We ran PET-OMat-S (machine-learned potential) on VCo3Al2 (space group P4/mmm) (-1.2% uniaxial strain along [001]) and found that its lowest zone-centre optic mode frequency (negative when imaginary) is 151.1 1/cm.